{"formula": "rhombohedral BiAlCd2O6", "sg": "R3", "xc": "r²SCAN", "remark": "doubtful", "static relative permittivity": 20.6}
{"formula": "LiTaIrAl", "sg": "F-43m", "case": "at 12 GPa", "xc": "r²SCAN", "static relative permittivity": 28.8}
{"formula": "rhombohedral YNa2RbCl6", "sg": "R3", "xc": "r²SCAN", "static relative permittivity": 5.7}
{"formula": "tetragonal Ag2BeGeS4", "sg": "I-4", "case": "[110]–[001] shear strain: +2.25%", "xc": "GGA-PBEsol", "static relative permittivity": 10.2}
{"formula": "orthorhombic ordered CaSe0.8Te0.2", "sg": "Immm", "xc": "r²SCAN", "static relative permittivity": 11.6}
{"formula": "cubic CsPN2", "sg": "Fd-3m", "xc": "GGA-PBEsol", "static relative permittivity": 14.2}
{"formula": "rhombohedral potassium niobium oxide", "case": "uniaxial strain ∥ [1-100]: +0.75%", "observed": "unstrained KNbO3 (Amm2): static permittivity 700 (293 K, approximate value)", "xc": "GGA-PBEsol", "remark": "doubtful: the cells may differ in a second way, such as a distortion that only some of them made, so their differences needn't come from the stated change", "static relative permittivity": 45.4}
{"formula": "orthorhombic ordered BaSe0.25Te0.75", "sg": "Pmmm", "xc": "r²SCAN", "static relative permittivity": 12.6}
{"formula": "trigonal PdNaO6Br", "sg": "P312", "xc": "LDA", "static relative permittivity": 9.2}
{"formula": "BaCl4", "sg": "P-1", "xc": "r²SCAN+D3(BJ)-ATM", "static relative permittivity": 9.9}
{"formula": "orthorhombic MgSiPSb", "sg": "I2_12_12_1", "xc": "GGA-PBEsol", "remark": "doubtful", "static relative permittivity": 14.0}
{"formula": "rhombohedral SnSrNa2Cl6", "sg": "R3", "xc": "GGA-PBEsol", "static relative permittivity": 9.6}
{"formula": "monoclinic Ga2AlP2Sb", "sg": "Cm", "case": "biaxial ε_∥ = -1%, (100) plane", "xc": "r²SCAN", "remark": "doubtful", "static relative permittivity": 12.0}
{"formula": "SrO", "sg": "P63mc", "observed": "SrO (phase not stated): static permittivity 13.3 (ceramic, at 1 MHz)", "xc": "r²SCAN", "static relative permittivity": 6.8}
{"formula": "cubic IrCaRbH6", "sg": "F-43m", "xc": "LDA", "static relative permittivity": 12.6}
{"formula": "Rb2PdSe2", "sg": "Immm", "xc": "r²SCAN", "static relative permittivity": 8.9}
{"formula": "rhombohedral TaCu3Se3Te", "sg": "R3m", "xc": "GGA-PBEsol", "static relative permittivity": 8.4}
{"formula": "triclinic BiInRb2IBr5", "sg": "P1", "case": "cell parameters taken from K2InBiIBr5", "xc": "GGA-PBEsol", "remark": "doubtful", "static relative permittivity": 16.0}
{"formula": "monoclinic NbTaMg4N6", "sg": "Cm", "xc": "r²SCAN", "static relative permittivity": 9.8}
{"formula": "trigonal WPtBaO6", "sg": "P312", "xc": "GGA-PBEsol", "static relative permittivity": 14.8}
{"formula": "Al5P2As3", "sg": "I-4m2", "case": "-2% biaxial strain in the (110) plane", "xc": "r²SCAN", "static relative permittivity": 9.8}
{"formula": "monoclinic In2CaS3O", "sg": "Cm", "xc": "GGA-PBEsol", "static relative permittivity": 15.5}
{"formula": "tetragonal InTlK2Cl8", "sg": "I-4", "case": "external pressure of 2 GPa", "xc": "r²SCAN", "static relative permittivity": 8.2}
{"formula": "monoclinic ordered Si0.5Ge0.5", "sg": "P2_1", "xc": "r²SCAN", "static relative permittivity": 21.7}